DFT results

formula	space group	theory	result
YMgSn2	P4/mmm, tetragonal	r2SCAN	Y-4d N(EF) per eV per Y atom 0.68; Sn-5s N(EF) per eV per Sn atom 0.076; Sn-5p N(EF) per eV per Sn atom 0.42
PdPtZnIn	F-43m, cubic	r2SCAN	Pd-4d N(EF) per eV per Pd atom 0.26; Pt-5d N(EF) per eV per Pt atom 0.29; Zn-3d N(EF) per eV per Zn atom 0.008; In-5s N(EF) per eV per In atom 0.073; In-5p N(EF) per eV per In atom 0.43
Ti2Al	Cmcm, orthorhombic	r2SCAN	Ti-3d N(EF) per eV per Ti atom 0.75; Al-3p N(EF) per eV per Al atom 0.15
NaBaFe4As4	Cmmm	r2SCAN	Ba-5d N(EF) per eV per Ba atom 0.26; Fe-3d N(EF) per eV per Fe atom 0.85; As-4s N(EF) per eV per As atom 0.012; As-4p N(EF) per eV per As atom 0.095
Lu3HgN	Pm-3m, cubic	r2SCAN	Lu-5d N(EF) per eV per Lu atom 0.14; Lu-4f N(EF) per eV per Lu atom 0.00; Hg-5d N(EF) per eV per Hg atom 0.017; N-2p N(EF) per eV per N atom 0.002
LaMnRhSi2	I-4m2	r2SCAN	La-5d N(EF) per eV per La atom 0.44; La-4f N(EF) per eV per La atom 0.061; Mn-3d N(EF) per eV per Mn atom 0.46; Rh-4d N(EF) per eV per Rh atom 0.47; Si-3p N(EF) per eV per Si atom 0.23
Sc2Ru3Ir	P63/mmc	r2SCAN	Sc-3d N(EF) per eV per Sc atom 0.38; Ru-4d N(EF) per eV per Ru atom 1.05; Ir-5d N(EF) per eV per Ir atom 0.56
La2Fe25P12	Pbam, orthorhombic	r2SCAN	La-5d N(EF) per eV per La atom 0.20; La-4f N(EF) per eV per La atom 0.077; Fe-3d N(EF) per eV per Fe atom 0.59; P-3p N(EF) per eV per P atom 0.12
Mg2AgAl2	C2/m, monoclinic	r2SCAN	Ag-4d N(EF) per eV per Ag atom 0.045; Al-3p N(EF) per eV per Al atom 0.35
La3Cu2AgIn3	P-62m, hexagonal	r2SCAN	La-5d N(EF) per eV per La atom 1.02; La-4f N(EF) per eV per La atom 0.071; Cu-3d N(EF) per eV per Cu atom 0.084; Ag-4d N(EF) per eV per Ag atom 0.041; In-5s N(EF) per eV per In atom 0.020; In-5p N(EF) per eV per In atom 0.43
TiTa3B8	P6/mmm, hexagonal	r2SCAN	Ti-3d N(EF) per eV per Ti atom 0.61; Ta-5d N(EF) per eV per Ta atom 0.54; B-2p N(EF) per eV per B atom 0.091
ScMg2Ir	Cmcm, orthorhombic	r2SCAN	Sc-3d N(EF) per eV per Sc atom 0.76; Ir-5d N(EF) per eV per Ir atom 0.25
MnAgZn6	P4/mmm, tetragonal	r2SCAN	Mn-3d N(EF) per eV per Mn atom 0.68; Ag-4d N(EF) per eV per Ag atom 0.037; Zn-3d N(EF) per eV per Zn atom 0.006
Sc3Pd2AuIn3	P-62m, hexagonal	r2SCAN	Sc-3d N(EF) per eV per Sc atom 0.71; Pd-4d N(EF) per eV per Pd atom 0.10; Au-5d N(EF) per eV per Au atom 0.041; In-5s N(EF) per eV per In atom 0.013; In-5p N(EF) per eV per In atom 0.30
HfNbSi	Pnma, orthorhombic	r2SCAN	Hf-5d N(EF) per eV per Hf atom 0.58; Nb-4d N(EF) per eV per Nb atom 0.69; Si-3p N(EF) per eV per Si atom 0.16
La4Mg3In	R-3m, rhombohedral	r2SCAN	La-5d N(EF) per eV per La atom 1.59; La-4f N(EF) per eV per La atom 0.14; In-5s N(EF) per eV per In atom 0.023; In-5p N(EF) per eV per In atom 0.68
LaMn6Al6	Imm2, orthorhombic	r2SCAN	La-5d N(EF) per eV per La atom 0.55; La-4f N(EF) per eV per La atom 0.072; Mn-3d N(EF) per eV per Mn atom 0.67; Al-3p N(EF) per eV per Al atom 0.25
Sr2Mg2Pt	C2/c, monoclinic	r2SCAN	Sr-4d N(EF) per eV per Sr atom 0.80; Pt-5d N(EF) per eV per Pt atom 0.16
Cr3GeN	Cmcm, orthorhombic	r2SCAN	Cr-3d N(EF) per eV per Cr atom 0.79; Ge-4s N(EF) per eV per Ge atom 0.041; Ge-4p N(EF) per eV per Ge atom 0.33; N-2p N(EF) per eV per N atom 0.13
LaTa2Fe9	R-3m, rhombohedral	r2SCAN	La-5d N(EF) per eV per La atom 0.31; La-4f N(EF) per eV per La atom 0.052; Ta-5d N(EF) per eV per Ta atom 0.79; Fe-3d N(EF) per eV per Fe atom 0.49
LaScPt2Ga2	P-3m1, trigonal	r2SCAN	La-5d N(EF) per eV per La atom 0.63; La-4f N(EF) per eV per La atom 0.099; Sc-3d N(EF) per eV per Sc atom 0.64; Pt-5d N(EF) per eV per Pt atom 0.22; Ga-4s N(EF) per eV per Ga atom 0.022; Ga-4p N(EF) per eV per Ga atom 0.64
Zr2CuAu3Al2	P3m1, trigonal	r2SCAN	Zr-4d N(EF) per eV per Zr atom 1.09; Cu-3d N(EF) per eV per Cu atom 0.12; Au-5d N(EF) per eV per Au atom 0.15; Al-3p N(EF) per eV per Al atom 0.47
CoB (cobalt monoboride)	Cmcm, orthorhombic	r2SCAN	Co-3d N(EF) per eV per Co atom 0.50; B-2p N(EF) per eV per B atom 0.069
ScTi2Ir3	P4/mmm, tetragonal	r2SCAN	Sc-3d N(EF) per eV per Sc atom 0.54; Ti-3d N(EF) per eV per Ti atom 0.95; Ir-5d N(EF) per eV per Ir atom 0.32
Hf3Ir2Au3	P-62m	r2SCAN	Hf-5d N(EF) per eV per Hf atom 0.72; Ir-5d N(EF) per eV per Ir atom 0.20; Au-5d N(EF) per eV per Au atom 0.12
LaRhPt	P-6m2, hexagonal	r2SCAN	La-5d N(EF) per eV per La atom 0.032; La-4f N(EF) per eV per La atom 0.017; Rh-4d N(EF) per eV per Rh atom 0.21; Pt-5d N(EF) per eV per Pt atom 0.092
Cu2ZrTeSeS	C2/m, monoclinic	r2SCAN	Cu-3d N(EF) per eV per Cu atom 0.016; Zr-4d N(EF) per eV per Zr atom 0.14; Te-5s N(EF) per eV per Te atom 0.001; Te-5p N(EF) per eV per Te atom 0.056; Se-4p N(EF) per eV per Se atom 0.013; S-3p N(EF) per eV per S atom 0.006
La2RhIr	P21/m	r2SCAN	La-5d N(EF) per eV per La atom 0.26; La-4f N(EF) per eV per La atom 0.028; Rh-4d N(EF) per eV per Rh atom 0.14; Ir-5d N(EF) per eV per Ir atom 0.21
La5Pd2Ge	I4/mcm, tetragonal	r2SCAN	La-5d N(EF) per eV per La atom 0.94; La-4f N(EF) per eV per La atom 0.098; Pd-4d N(EF) per eV per Pd atom 0.15; Ge-4s N(EF) per eV per Ge atom 0.030; Ge-4p N(EF) per eV per Ge atom 0.22
Sr11Ca3	Immm, orthorhombic	r2SCAN	Sr-4d N(EF) per eV per Sr atom 0.76; Ca-3d N(EF) per eV per Ca atom 0.46
Hf2Ni4ZnIn	P-3m1, trigonal	r2SCAN	Hf-5d N(EF) per eV per Hf atom 0.86; Ni-3d N(EF) per eV per Ni atom 0.46; Zn-3d N(EF) per eV per Zn atom 0.016; In-5s N(EF) per eV per In atom 0.036; In-5p N(EF) per eV per In atom 0.67
Sr2AgSi	R3m, rhombohedral	r2SCAN+rVV10	Sr-4d N(EF) per eV per Sr atom 0.35; Ag-4d N(EF) per eV per Ag atom 0.062; Si-3p N(EF) per eV per Si atom 0.47